Calculated properties

We ran ωB97M-V/SMD//B3LYP-D4 on the aqueous cleavage of the Si-O bond of Si(C2H5)(OH)2-OSiH3 (a cluster model of a low-k film or a silane's monolayer) by OH⁻ (3 further explicit waters, etchant at 1 mol/L, associative path) (remark: this method missed its lab check) and found that its Gibbs energy barrier at 25 °C (largest rise from the reactants or any minimum reached first) is 66.3 kJ/mol, its log10 of the Eyring rate per bond in s⁻¹ (25 °C, 1 mol/L of etchant) is 1.2 and its log10 of the second-order Eyring rate constant per bond in L mol⁻¹ s⁻¹ (25 °C, dilute limit) is 3.8. When the aqueous cleavage of the Si-Si bond of SiH2(OH)-SiH2CH3 (a cluster model of carbon-doped silicon) by F⁻ (3 further explicit waters, etchant at 1 mol/L, associative path) is calculated with LC-ωPBE-D3(BJ)/SMD//B3LYP-D4 (remark: this method missed its lab check), the Gibbs energy barrier at 25 °C (largest rise from the reactants or any minimum reached first) is 105.2 kJ/mol and the log10 of the Eyring rate per bond in s⁻¹ (25 °C, 1 mol/L of etchant) is -5.6. When the aqueous cleavage of the Si-O bond of Si(OH)2(O⁻)-OSiH3 (a cluster model of SiO2 in an alkali) by H3PO4 (3 additional explicit waters, etchant concentration 1 mol/L, associative mechanism, alternative to the lowest-energy path located) is calculated with ωB97M-V/C-PCM//B3LYP-D4 (remark: this method missed its lab check), the Gibbs energy barrier at 25 °C (largest rise from the reactants or any minimum reached first) is 71.6 kJ/mol. We ran ωB97M-V/C-PCM//B3LYP-D4 on the aqueous cleavage of the Si-O bond of Si(OH)3-OSiH3 (a cluster model of SiO2) by water (helped by NH4⁺) (3 additional explicit waters, etchant concentration 1 mol/L, associative mechanism, alternative to the lowest-energy path located) (remark: this method missed its lab check) and found that its Gibbs energy barrier at 25 °C (largest rise from the reactants or any minimum reached first) is 97.2 kJ/mol. When the aqueous SiH(SiH<sub>3</sub>)<sub>2</sub>-H + OH⁻ reaction (Si-H cleavage, Si cluster model) (extra explicit waters: 3, etchant: 1 M, mechanism: associative) is calculated with DLPNO-CCSD(T)/CBS//B3LYP-D4 plus ωB97M-V/SMD solvation (remark: this method missed its lab check), the Gibbs energy barrier at 25 °C (largest rise from the reactants or any minimum reached first) is 76.2 kJ/mol and the log10 of the Eyring rate per bond in s⁻¹ (25 °C, 1 mol/L of etchant) is -0.5. We ran r²SCAN-D4/SMD//B3LYP-D4 on NH<sub>3</sub>-assisted hydrolysis of the Mo–O bond in the MoO<sub>3</sub> cluster model MoO<sub>2</sub>(OH)-OMoO<sub>2</sub>OH in aqueous solution (reactants plus 3 explicit H2O, etchant conc. 1 M, hydrolysis route) (remark: this method missed its lab check; the metal has fewer neighbors than in many solids, so may react far more easily than its film; the metal may hold too few waters; ωB97M-V's barriers on metals are below measured ones; forms with a further bridge, which can be much lower, were left out) and found that its Gibbs energy barrier at 25 °C (largest rise from the reactants or any minimum reached first) is 32.9 kJ/mol and its log10 of the Eyring rate per bond in s⁻¹ (25 °C, 1 mol/L of etchant) is 7.0. We ran ωB97M-V/C-PCM//B3LYP-D4 on hydrolysis of the Si–O bond in the SiO<sub>2</sub> cluster model Si(OH)<sub>2</sub>F-OSiH<sub>3</sub> by H2O in aqueous solution (pure water, 3 explicit water molecules added, associative alternative to the lowest pathway identified) (remark: this method missed its lab check) and found that its Gibbs energy barrier at 25 °C (largest rise from the reactants or any minimum reached first) is 74.6 kJ/mol. When the wet-etch reaction in which HCl in water breaks the Si-Si bond of silicon modeled as a Si(SiH<sub>3</sub>)<sub>2</sub>(OH)-SiH<sub>3</sub> cluster (microsolvated by 3 additional H2O, c(preassociated etchant) = 1 mol/L, direct path without an adduct) is calculated with DLPNO-CCSD(T)/CBS//B3LYP-D4 plus ωB97M-V/SMD solvation (remark: this method missed its lab check), the Gibbs energy barrier at 25 °C (largest rise from the reactants or any minimum reached first) is 128.6 kJ/mol and the log10 of the Eyring rate per bond in s⁻¹ (25 °C, 1 mol/L of preassociated etchant) is -9.7. We ran LC-ωPBE-D3(BJ)/SMD//B3LYP-D4 on the oxidative attack of aqueous HO<sub>2</sub>⁻ on the Si–Sn bond of the SiF<sub>3</sub>–SnH<sub>3</sub> cluster model of SiGeSn (extra explicit H2O: 3, etchant: 1 mol/L, path: alternative to lowest found, mechanism: multistep oxidation) (remark: this method missed its lab check; rough, as a constrained structure stands in for a saddle) and found that its Gibbs energy barrier at 25 °C (largest rise from the reactants or any minimum reached first) is 74.9 kJ/mol. We ran PBE0-D3(BJ)/SMD//B3LYP-D4 on Si–N bond cleavage by HF<sub>2</sub>⁻ at Si(OH)<sub>2</sub>-NH in the Si(OH)<sub>2</sub>NH(SiH<sub>2</sub>NH) ring (silicon nitride cluster model) in aqueous solution (3 additional explicit H₂O, etchant at 1 mol L⁻¹, alternative pathway (direct, no adduct) rather than the lowest found) (remark: this method missed its lab check; ωB97M-V's Si-N barriers are far below those from measured etch rates) and found that its Gibbs energy barrier at 25 °C (largest rise from the reactants or any minimum reached first) is 44.9 kJ/mol. We ran r²SCAN-D4/SMD//B3LYP-D4 on the ethylenediamine-assisted reaction Ge(SiH<sub>3</sub>)(OH)<sub>2</sub>-SiH<sub>3</sub> + H2O (aq, Ge-Si cleavage, SiGe cluster model) (extra explicit waters: 3, etchant: 1 M, mechanism: associative) (remark: this method missed its lab check; ωB97M-V's barriers for Ge and SiGe are far above those from measured etch rates) and found that its Gibbs energy barrier at 25 °C (largest rise from the reactants or any minimum reached first) is 90.9 kJ/mol and its log10 of the Eyring rate per bond in s⁻¹ (25 °C, 1 mol/L of etchant) is -3.1. When the aqueous cleavage of the Si-O bond of SiF3-OSi(OH)F2 (a cluster model of SiO2) by OH⁻ (3 further explicit waters, etchant at 1 mol/L, an alternative to the lowest path found, associative path) is calculated with ωB97M-V/SMD//B3LYP-D4 (remark: this method missed its lab check; rough, as a constrained structure stands in for a saddle), the Gibbs energy barrier at 25 °C (largest rise from the reactants or any minimum reached first) is 64.8 kJ/mol. We ran PBE0-D3(BJ)/SMD//B3LYP-D4 on the oxidative attack of aqueous HO<sub>2</sub>⁻ on the Ge–Si bond of the Ge(SiH<sub>3</sub>)<sub>2</sub>F–SiH<sub>3</sub> cluster model of SiGe (stepwise oxidative pathway, 1 M etchant, 3 added explicit waters) (remark: this method missed its lab check; ωB97M-V's barriers for Ge and SiGe are far above those from measured etch rates) and found that its Gibbs energy barrier at 25 °C (largest rise from the reactants or any minimum reached first, even off the path) is 35.4 kJ/mol and its log10 of the Eyring rate per bond in s⁻¹ (25 °C, 1 mol/L of etchant) is 6.6. We ran ωB97M-V/C-PCM//B3LYP-D4 on the cleavage of the Si–O bond by aqueous F⁻ in the Si(OH)F<sub>2</sub>-OSiH<sub>3</sub> cluster model of SiO<sub>2</sub> (1 further explicit water, etchant at 1 mol/L, associative path) (remark: this method missed its lab check; with so few waters the separated reactants lie too high, so the etchant seems too reactive) and found that its Gibbs energy barrier at 25 °C (largest rise from the reactants or any minimum reached first) is 79.4 kJ/mol and its log10 of the Eyring rate per bond in s⁻¹ (25 °C, 1 mol/L of etchant) is -1.1. When Ge–H bond scission by HF<sub>2</sub>⁻(aq) in the Ge(GeH<sub>3</sub>)(OH)<sub>2</sub>-H cluster model of germanium (extra explicit waters: 3, etchant: 1 M, mechanism: associative) is calculated with r²SCAN-D4/SMD//B3LYP-D4 (remark: this method missed its lab check; ωB97M-V's barriers for Ge and SiGe are far above those from measured etch rates), the Gibbs energy barrier at 25 °C (largest rise from the reactants or any minimum reached first) is 91.7 kJ/mol and the log10 of the Eyring rate per bond in s⁻¹ (25 °C, 1 mol/L of etchant) is -3.3. We ran PBE0-D3(BJ)/SMD//B3LYP-D4 on the aqueous Si(OSiH<sub>3</sub>)F<sub>2</sub>-OSiH<sub>3</sub> + HF reaction (Si–O cleavage, SiO<sub>2</sub> cluster model) (extra explicit waters: 2, etchant: 1 M, mechanism: associative) (remark: this method missed its lab check; rough, as its top isn't a saddle) and found that its Gibbs energy barrier at 25 °C (largest rise from the reactants or any minimum reached first) is 46.3 kJ/mol and its log10 of the Eyring rate per bond in s⁻¹ (25 °C, 1 mol/L of etchant) is 4.7. We ran r²SCAN-D4/SMD//B3LYP-D4 on the oxidation of the Si–H bond in the silicon cluster model SiH<sub>2</sub>(SiH<sub>3</sub>)–H by aqueous H<sub>2</sub>O<sub>2</sub> (oxidation by a one-step mechanism, 1 mol dm⁻³ etchant, 3 explicit water molecules added) (remark: this method missed its lab check) and found that its Gibbs energy barrier at 25 °C (largest rise from the reactants or any minimum reached first) is 103.8 kJ/mol and its log10 of the Eyring rate per bond in s⁻¹ (25 °C, 1 mol/L of etchant) is -5.4. We ran LC-ωPBE-D3(BJ)/SMD//B3LYP-D4 on Ge-O bond breaking by H<sub>3</sub>PO<sub>4</sub>(aq) in a cluster model of germanium (GeH(GeH<sub>3</sub>)<sub>2</sub>-OH) (extra explicit waters: 3, etchant: 1 M, mechanism: associative) (remark: this method missed its lab check; rough, as its top isn't a saddle) and found that its Gibbs energy barrier at 25 °C (largest rise from the reactants or any minimum reached first) is 44.8 kJ/mol and its log10 of the Eyring rate per bond in s⁻¹ (25 °C, 1 mol/L of etchant) is 4.9. We ran LC-ωPBE-D3(BJ)/SMD//B3LYP-D4 on the Si–C bond-breaking reaction of Si(CH<sub>2</sub>SiH<sub>3</sub>)F<sub>2</sub>-CH<sub>2</sub>SiH<sub>3</sub> (a cluster modeling SiC or SiCO) with OH⁻ in water (extra explicit waters: 3, etchant: 1 M, mechanism: associative) (remark: this method missed its lab check) and found that its Gibbs energy barrier at 25 °C (largest rise from the reactants or any minimum reached first) is 130.3 kJ/mol and its log10 of the Eyring rate per bond in s⁻¹ (25 °C, 1 mol/L of etchant) is -10.0. When the rupture of the Ge–H bond of the Ge model cluster GeH(GeH<sub>3</sub>)(OH)–H by HF(aq) (microsolvated by 3 additional H2O, c(etchant) = 1 mol/L, direct path without an adduct) is calculated with LC-ωPBE-D3(BJ)/SMD//B3LYP-D4 (remark: this method missed its lab check; ωB97M-V's barriers for Ge and SiGe are far above those from measured etch rates), the Gibbs energy barrier at 25 °C (largest rise from the reactants or any minimum reached first) is 127.5 kJ/mol and the log10 of the Eyring rate per bond in s⁻¹ (25 °C, 1 mol/L of etchant) is -9.5. We ran PBE0-D3(BJ)/SMD//B3LYP-D4 on the aqueous oxidation of the Ga-P bond of Ga(OH)2(H2O)-PH2 (a cluster model of GaP) by H2O2 (3 further explicit waters, etchant at 1 mol/L, an alternative to the lowest path found, multistep oxidation) (remark: this method missed its lab check; the metal has fewer neighbors than in many solids, so may react far more easily than its film; the metal may hold too few waters; ωB97M-V's barriers on metals are below measured ones) and found that its Gibbs energy barrier at 25 °C (largest rise from the reactants or any minimum reached first) is 102.5 kJ/mol. When the aqueous Si(OSiH<sub>3</sub>)F<sub>2</sub>-OSiH<sub>3</sub> + NH<sub>3</sub> reaction (Si–O cleavage, SiO<sub>2</sub> cluster model) (extra explicit waters: 3, etchant: 1 M, mechanism: associative) is calculated with ωB97M-V/C-PCM//B3LYP-D4 (remark: this method missed its lab check), the Gibbs energy barrier at 25 °C (largest rise from the reactants or any minimum reached first, even off the path) is 71.6 kJ/mol and the log10 of the Eyring rate per bond in s⁻¹ (25 °C, 1 mol/L of etchant) is 0.3. We ran PBE0-D3(BJ)/SMD//B3LYP-D4 on the aqueous cleavage of the Si-N bond of Si(OH)3-N(SiH3)2 (a cluster model of silicon nitride) by NH2OH (by its O) (extra explicit waters: 3, etchant: 1 M, mechanism: associative) (remark: this method missed its lab check; ωB97M-V's Si-N barriers are far below those from measured etch rates) and found that its Gibbs energy barrier at 25 °C (largest rise from the reactants or any minimum reached first) is 76.4 kJ/mol and its log10 of the Eyring rate per bond in s⁻¹ (25 °C, 1 mol/L of etchant) is -0.6. When the wet-etch reaction in which HF in water breaks the Si-Si bond of silicon modeled as a Si(OH)<sub>3</sub>-SiH<sub>3</sub> cluster (1 further explicit water, etchant at 1 mol/L, an alternative to the lowest path found, associative path) is calculated with LC-ωPBE-D3(BJ)/SMD//B3LYP-D4 (remark: this method missed its lab check), the Gibbs energy barrier at 25 °C (largest rise from the reactants or any minimum reached first) is 120.9 kJ/mol.